Simulation summary

Crystal	Space group	Theory	Average DOS within approximately ±0.2 eV of the Fermi level [states/eV per atom]
Si2CGe	P3m1	LDA	0.255